DFT-r2SCAN predicts that wolframite-type ScTaO₄ has a calculated band-gap energy of 4.61 eV.

DFT-HSE06 predicts that ScAlN₂(112̄0) surface (P3m1, trigonal) (film thickness 8.3 Å) has a calculated band-gap energy of 3.14 eV.